Simulation summary

surface reaction HCOOH_ads → COOH_ads + H_ads on single-crystal Rh(100) by harmonic transition-state theory on rev-vdW-DF2 (remark: this method missed its lab check on barriers) => log₁₀ of the forward rate constant kf (s⁻¹) at 200 °C 10.2, log₁₀ of the forward rate constant kf (s⁻¹) at 300 °C 10.4, log₁₀ of the forward rate constant kf (s⁻¹) at 400 °C 10.5, log10(k_rev/s⁻¹) at 300 °C, per site at unit coverages 3.7, log10 of the reaction probability per gas-surface collision at 300 °C -0.1
the reaction (CH3)2NNH2* → N(CH3)2* + NH2* on Ir(111) precovered with 2.5 Me-amd per nm², 1.61 nm² cell, Me-amd: N,N'-dimethylacetamidinate by harmonic transition-state theory on optB88-vdW//rev-vdW-DF2 (remark: the same calculation in rev-vdW-DF2 missed its lab check on clean surfaces' barriers; may be too fast, as any rise to the separated fragments isn't counted) => log₁₀ of the forward rate constant kf (s⁻¹) at 200 °C 10.8, log₁₀ of the forward rate constant kf (s⁻¹) at 300 °C 11.1, log₁₀ of the forward rate constant kf (s⁻¹) at 400 °C 11.4
dissociation of BH2OC(CF3)(CHC(CF3)(O))* into hfac* and BH2* on the Ru(0001) surface, hfac: hexafluoroacetylacetonate by harmonic transition-state theory on rev-vdW-DF2 (remark: this method missed its lab check on barriers; a lower, chelated state may have been missed) => log₁₀ of the forward rate constant kf (s⁻¹) at 200 °C 5.7, log₁₀ of the forward rate constant kf (s⁻¹) at 300 °C 7.0, log₁₀ of the forward rate constant kf (s⁻¹) at 400 °C 7.9
reaction Mo(PhEt)* → Mo* + PhEt* on Mo(110), PhEt: ethylbenzene by harmonic transition-state theory on optB88-vdW//rev-vdW-DF2 (remark: the same calculation in rev-vdW-DF2 missed its lab check on barriers; an adsorbate's ring lies on the surface, and has nearly left its metal) => log₁₀ of the forward rate constant kf (s⁻¹) at 200 °C 8.8, log₁₀ of the forward rate constant kf (s⁻¹) at 300 °C 9.6, log₁₀ of the forward rate constant kf (s⁻¹) at 400 °C 10.1